{"compound": "rhombohedral intermetallic La4Zn2Mg", "space_group": "#166", "system": "cell parameters taken from La4Zn2Al", "method": "AM05", "average DOS within approximately ±0.2 eV of the Fermi level [states/eV per atom]": 1.215}
{"compound": "tetragonal barium yttrium rhenium phosphide (BaYRe4P4)", "space_group": "#123", "system": "external pressure of 3 GPa", "method": "hybrid DFT (HSE06)", "average DOS within approximately ±0.2 eV of the Fermi level [states/eV per atom]": 0.361, "VRH shear modulus G [GPa]": 42.15, "aggregate Young's modulus Y (VRH) [GPa]": 114.5, "single-crystal elastic constant C11 [GPa]": 312.8, "single-crystal elastic constant C12 [GPa]": 77.27, "single-crystal elastic constant C13 [GPa]": 81.85}
{"compound": "tetragonal intermetallic Y2Cu2In", "space_group": "#127", "system": "ε_[110] = +2.4%, uniaxial", "method": "hybrid DFT (HSE06)", "average DOS within approximately ±0.2 eV of the Fermi level [states/eV per atom]": 0.641, "σ (uniaxial, tension positive) [GPa]": 1.649}
{"compound": "cubic chromium silver sulfide (CrAg3S4)", "space_group": "#215", "method": "DFT-PBEsol", "average DOS within approximately ±0.2 eV of the Fermi level [states/eV per atom]": 0.467, "spin polarization P close to the Fermi level [%]": 74.70, "largest local magnetic moment (spin contribution) [μB]": 1.296}
{"compound": "TiBi", "space_group": "P63/mmc", "system": "started as NiAs type", "method": "DFT-PBEsol", "average DOS within approximately ±0.2 eV of the Fermi level [states/eV per atom]": 0.944, "average Fermi velocity [10⁵ m/s]": 2.221, "energy relative to the CsCl-type phase [meV atom⁻¹]": -142.1}
{"compound": "orthorhombic intermetallic Hf3Nb3Pt2", "space_group": "#25", "system": "ε_[010] = -1.5%, uniaxial", "method": "r2SCAN+SOC", "average DOS within approximately ±0.2 eV of the Fermi level [states/eV per atom]": 0.570, "strain-induced change in total energy [meV atom⁻¹]": 4.085, "σ (uniaxial, tension positive) [GPa]": -4.740}
{"compound": "orthorhombic intermetallic W2Ru5Ni", "space_group": "#38", "system": "under biaxial strain of +1% in the (001) plane", "method": "HSEsol", "average DOS within approximately ±0.2 eV of the Fermi level [states/eV per atom]": 0.437}
{"compound": "NiAs-type IrSn", "space_group": "#194", "system": "under biaxial strain of -0.75% in the (11-20) plane", "method": "AM05", "average DOS within approximately ±0.2 eV of the Fermi level [states/eV per atom]": 0.406, "average Fermi velocity [10⁵ m/s]": 7.571}
{"compound": "LaVMnP2", "space_group": "I-4m2", "method": "SCAN+rVV10", "remark": "doubtful", "average DOS within approximately ±0.2 eV of the Fermi level [states/eV per atom]": 0.525, "spin polarization P close to the Fermi level [%]": 1.00, "largest local magnetic moment (spin contribution) [μB]": 3.022}
{"compound": "hexagonal titanium zirconium ruthenium nitride (Ti2ZrRuN4)", "space_group": "#187", "system": "external pressure of 6 GPa", "method": "DFT (r2SCAN)", "average DOS within approximately ±0.2 eV of the Fermi level [states/eV per atom]": 0.701}
{"compound": "orthorhombic intermetallic Ta5Ag3", "space_group": "#35", "method": "rMS-RPBEl", "average DOS within approximately ±0.2 eV of the Fermi level [states/eV per atom]": 0.871}
{"compound": "monoclinic Ca2N2Br", "space_group": "#15", "method": "DFT (r2SCAN)", "remark": "doubtful: the average over energy may be far from the value at the Fermi level itself, and can even change the other way", "average DOS within approximately ±0.2 eV of the Fermi level [states/eV per atom]": 0.352}
{"compound": "tetragonal intermetallic MnCu4Hg5", "space_group": "#123", "system": "under biaxial strain of +2.4% in the (001) plane, other dimensions fixed", "method": "DFT-PBEsol", "average DOS within approximately ±0.2 eV of the Fermi level [states/eV per atom]": 0.367, "spin polarization P close to the Fermi level [%]": -23.53, "largest local magnetic moment (spin contribution) [μB]": 3.810, "average in-plane stress (σxx + σyy)/2 (tensile > 0) [GPa]": 4.677}
{"compound": "tetragonal intermetallic Sc3Cu2Li", "space_group": "#123", "system": "cell parameters taken from Sc3Cu2Zn", "method": "DFT (LDA)", "average DOS within approximately ±0.2 eV of the Fermi level [states/eV per atom]": 0.826}
{"compound": "Hf4NbN4", "space_group": "I4/m", "system": "at 20 GPa", "method": "DFT (r2SCAN)", "average DOS within approximately ±0.2 eV of the Fermi level [states/eV per atom]": 0.282}
{"compound": "In6Ga2N", "space_group": "Fm-3m", "method": "DFT (LDA)", "remark": "doubtful", "average DOS within approximately ±0.2 eV of the Fermi level [states/eV per atom]": 0.315}